ordered Mg0.125Cd0.875Te (F-43m) by r2SCAN+rVV10 → bulk modulus 42 GPa
BeSi2C3 (P6_3/mmc) by r²SCAN → bulk modulus 228 GPa